At the r²SCAN+SOC level, the (10-10) surface of YGa3Al2 in #164 (15.7 Å slab) shows a density of states within about 0.2 eV of the Fermi level of 0.316 states/eV per atom.
According to r2SCAN meta-GGA, a thin (110)-oriented layer of TaNiAl2 (~8 Å thick, indexed on the ordered crystal's axes, outermost Al replaced by Ti) has a density of states within about 0.2 eV of the Fermi level of 0.753 states/eV per atom.
According to r²SCAN+D3(BJ), a sheet of TiNbSe in P4/nmm (1 layer) has a density of states within about 0.2 eV of the Fermi level of 0.569 states/eV per atom.
According to r2SCAN meta-GGA, a thin (100)-oriented layer of NbPd (slab thickness of about 9 Å, surface indexed in the ordered cell) has a density of states within about 0.2 eV of the Fermi level of 0.985 states/eV per atom.
According to DFT (PBEsol), V3AgS6 in #148 has a density of states within about 0.2 eV of the Fermi level of 0.554 states/eV per atom, a shear modulus (Hill average) of 21.67 GPa, a Young's modulus (Hill average) of 58.10 GPa, an elastic constant C11 of 162.0 GPa, an elastic constant C12 of 26.47 GPa and an elastic constant C13 of 38.59 GPa.
At the HSE12s level, Ti3Nb3Ge2Si in #189 shows a density of states within about 0.2 eV of the Fermi level of 0.446 states/eV per atom.
According to SOGGA, TaNi7As2 in #139 has a density of states within about 0.2 eV of the Fermi level of 0.746 states/eV per atom.
At the mBEEF level, Pd3In in #59 shows a density of states within about 0.2 eV of the Fermi level of 0.401 states/eV per atom.
At the OFR2 level, FeIrCo4 in #47 (remark: not the ground state) shows a density of states within about 0.2 eV of the Fermi level of 1.218 states/eV per atom, a spin polarisation near the Fermi level of -31.54 % and a largest spin moment on one atom of 2.647 μB.
According to DFT (PBEsol), the (11-20) surface of BaRh2Zn in #166 (4.4 Å slab) has a density of states within about 0.2 eV of the Fermi level of 1.327 states/eV per atom.
According to HISS, the (110) surface of La2AgCu in #123 (10.5 Å slab) (remark: doubtful) has a density of states within about 0.2 eV of the Fermi level of 0.819 states/eV per atom.
According to DFT (PBEsol), the (100) surface of Y2Pd2In in #127 (7.7 Å slab) has a density of states within about 0.2 eV of the Fermi level of 0.649 states/eV per atom.